Computed values

LDA run on CdHgLaSc (#216) finished: formation energy = -0.38 eV per atom
optB88-vdW run on VW (#227) finished: density of states within about 0.2 eV of the Fermi level = 0.891 states/eV per atom, mean Fermi velocity = 5.223 10⁵ m/s
r²SCAN run on Al₄InSb₅ (#119) finished: density = 4.523 g/cm³, mean distance to the nearest neighbour = 2.693 Å, lattice constant a = 4.421 Å, lattice constant c = 31.24 Å, mean distance from the Sb site to its 4 nearest neighbours = 2.707 Å
r2SCAN+rVV10 run on CoMo₄Nb₃ (#123) finished: computed band gap = 0.00 eV
HSE06 run on Ca₃F₈Pb (#221) finished: computed band gap = 6.47 eV
MACE-MPA-0 (machine-learned potential) run on Cr₄Mg (#2) finished: volume = 13.1 Å³ per atom
PBEsol run on BaCa₂Mg (#225) finished: volume = 36.9 Å³ per atom
SevenNet-l3i5 (machine-learned potential) run on KGaSnSeS3 (P1) finished: shear modulus (Hill average) = 6.96 GPa, Young's modulus (Hill average) = 18.07 GPa, Poisson's ratio (Hill average) = 0.299, longitudinal speed of sound in a polycrystal = 2.781 km/s, transverse speed of sound in a polycrystal = 1.489 km/s, elastic Debye temperature = 158.6 K
HSE06 run on K2CdBr2Cl2 (C2/m) (remark: doubtful: the cell and its end members may not have kept one structure) finished: energy of mixing from K2CdBr4 and K2CdCl4 in the C2/m structure = 0.811 meV/atom
r²SCAN run on Se₂Sr (#15) (remark: without LO-TO splitting) finished: highest zone-center phonon frequency = 236 cm⁻¹
OFR2 run on Co₃Cr (#221) (remark: doubtful: the cell isn't fully relaxed) finished: volume = 10.4 Å³ per atom
HSE06 run on Al2BP3 (I-4m2) finished: computed band gap = 1.63 eV
LDA run on Ba₂La₂O₂S₃ (#12) finished: volume = 24.3 Å³ per atom
PBEsol run on BGaP₂ (#156) finished: elastic constant C33 = 310.4 GPa, elastic constant C44 = 66.40 GPa, Poisson's ratio (Hill average) = 0.205, Vickers hardness (empirical estimate) = 12.35 GPa, longitudinal speed of sound in a polycrystal = 7.617 km/s, transverse speed of sound in a polycrystal = 4.638 km/s
optB86b-vdW+U run on CGdSn (#129), in the unit cell of GdSnO (remark: doubtful) finished: spin polarisation near the Fermi level = -0.10 %
PBEsol run on Co₂CuTa₃ (#164) (remark: without LO-TO splitting) finished: highest zone-center phonon frequency = 240 cm⁻¹